First-principles data

Within DFT-r2SCAN, Bi2 Fe1 Sc3 Zr3 (space group No. 189) is found to have a shortest Zr–Fe distance of 2.66 Å, a shortest Sc–Fe distance of 3.06 Å and a shortest Zr–Bi distance of 3.09 Å.
Within r2SCAN+rVV10, Br8 Pu3 Tl1 (space group No. 166) is found to have a shortest Pu–Br distance of 2.95 Å and a shortest Tl–Br distance of 3.28 Å.
Within r2SCAN+rVV10, La3 Te6 Y1 (space group No. 14) is found to have a shortest Y–Te distance of 3.01 Å and a shortest La–Te distance of 3.14 Å.
Within DFT-r2SCAN, Mg2 Pt3 Y3 (space group No. 193) is found to have a shortest Y–Pt distance of 2.83 Å and a NN Mg–Mg separation of 2.88 Å.
NiO2F (space group P-1) was studied in r2SCAN+U+rVV10, where its NN O–O separation equals 1.19 Å, its shortest Ni–F distance equals 1.84 Å and its shortest Ni–O distance equals 1.86 Å.
Within r2SCAN+rVV10, Cl5 Ge1 Pb1 Tl1 (space group No. 15) is found to have a shortest Ge–Cl distance of 2.36 Å, a shortest Pb–Cl distance of 2.81 Å and a shortest Tl–Cl distance of 3.03 Å.
Au1 I2 Na1 (space group No. 166) was studied in r2SCAN+rVV10, where its shortest Au–I distance equals 2.55 Å and its shortest Na–I distance equals 3.15 Å.
Within r2SCAN+rVV10, Mo2 Se2 Ta1 Te4 (space group No. 160) is found to have a shortest Ta–Se distance of 2.61 Å and a shortest Mo–Te distance of 2.71 Å.
Within r2SCAN+U, Mn1 O6 Sr2 Ta1 (space group No. 12) is found to have a shortest Mn–O distance of 1.93 Å, a shortest Ta–O distance of 1.96 Å and a shortest Sr–O distance of 2.51 Å.
La1 Rh1 Sc1 Si2 (space group No. 119) was studied in DFT-r2SCAN, where its NN Si–Si separation equals 2.44 Å, its shortest Rh–Si distance equals 2.62 Å, its shortest Sc–Si distance equals 2.62 Å and its shortest La–Si distance equals 3.21 Å.
Ba1 La1 Pd2 Zn2 (space group No. 164) was studied in DFT-r2SCAN, where its shortest Pd–Zn distance equals 2.60 Å, its shortest La–Pd distance equals 3.14 Å and its shortest Ba–Zn distance equals 3.49 Å.
TaPdGe (space group Pnma) was studied in DFT-r2SCAN, where its shortest Pd–Ge distance equals 2.44 Å and its shortest Ta–Ge distance equals 2.72 Å.
Cl2 Hg1 I1 Rb1 (space group No. 59) was studied in r2SCAN+rVV10, where its shortest Hg–Cl distance equals 2.52 Å, its shortest Hg–I distance equals 2.65 Å and its shortest Rb–Cl distance equals 3.45 Å.
Within DFT-r2SCAN, Y2ScZnN (space group P4/mmm) is found to have a shortest Sc–N distance of 2.18 Å, a shortest Y–N distance of 2.40 Å and a shortest Y–Zn distance of 3.24 Å.
PdPt5B3 (space group C2/m) was studied in DFT-r2SCAN, where its shortest Pt–B distance equals 2.09 Å and its shortest Pd–B distance equals 2.15 Å.
Ba1 Ga2 In1 Mg1 (space group No. 119) was studied in DFT-r2SCAN, where its NN Ga–Ga separation equals 2.59 Å, its shortest In–Ga distance equals 2.85 Å, its shortest Mg–Ga distance equals 2.85 Å and its shortest Ba–Ga distance equals 3.53 Å.